Q: What does LAK give for KTlMnSnI6 (R3) (remark: doubtful: it includes the strain energy of another functional's geometry)?
A: The energy of formation is -1.05 eV/atom.

Q: What does HSE12 give for GaIn₄B₂P₇ (Imm2)?
A: The calculated smallest direct gap is 1.227 eV and the median energy of the optical transitions is 5.317 eV.

Q: What does r2SCAN give for SnSrCu₂Se₄ (I4̄2m)?
A: The volume is 25.2 Å³/atom.

Task: estimate the PBEsol result for NiCo₂ (P3̄m1) (remark: without LO-TO splitting).
Answer: top optical phonon 287 cm-1